FeNiSbBr [P3m1] / PBE / net magnetization: 0.49 μ_B/atom